{"compound": "ZnCoSnO4 (zinc cobalt tin oxide)", "space_group": "Imma, #74", "method": "r2SCAN+U", "max. phonon frequency [1/cm]": 653, "frequency of the uppermost LO branch as q → 0 [1/cm]": 653, "average phonon frequency [1/cm]": 344, "Debye temperature from the first moment of the phonon density of states [K]": 660, "max. phononic bandgap width [1/cm]": 0, "ZPVE [meV/atom]": 64.0}
{"compound": "Na2S·5H2O", "space_group": "Cmcm", "system": "holes", "method": "HSE06 + spin-orbit coupling", "remark": "The holes are so heavy that they may hop rather than move in bands, which the calculation assumes", "absolute Seebeck coefficient S(T = 900 K) at doping level N = 1e+18 cm⁻³ [μV/K]": 848, "absolute Seebeck coefficient S(T = 900 K) at doping level N = 1e+19 cm⁻³ [μV/K]": 650, "absolute Seebeck coefficient S(T = 900 K) at doping level N = 1e+20 cm⁻³ [μV/K]": 451, "absolute Seebeck coefficient S(T = 900 K) at doping level N = 1e+21 cm⁻³ [μV/K]": 252}
{"compound": "orthorhombic praseodymium chromite", "system": "temp. 300 K", "method": "r2SCAN+U", "median mean free path (MFP) of heat-conducting phonons [nm]": 93, "median group velocity vg of the heat carriers [km/s]": 3.4, "median relaxation time τ of the heat carriers [ps]": 23}
{"compound": "RbI3 (rubidium triiodide)", "space_group": "Pnma, #62", "method": "r2SCAN and r2SCAN+rVV10", "static dielectric constant": 8.1}